{"formula": "MgSc2Se2Te2", "sg": "P1", "xc": "DFT (PBEsol)", "m_e* [m0]": 1.35}
{"formula": "MgAg2SiSe4", "sg": "I-42m", "xc": "r2SCAN meta-GGA", "m_e* [m0]": 0.17}
{"formula": "RbCl2F", "sg": "P4/mmm", "xc": "DFT (PBEsol)", "m_e* [m0]": 0.47}
{"formula": "MgZn2Ga2O6", "sg": "R3m", "xc": "DFT (PBEsol)", "m_e* [m0]": 0.22}